Calculated properties

Hf2TiN in Immm, #71; r2SCAN; a-axis length: 3.266 Å; b: 4.088 Å; lattice parameter c: 9.721 Å; density: 10.72 g/cm3; mean nearest-neighbour distance: 2.135 Å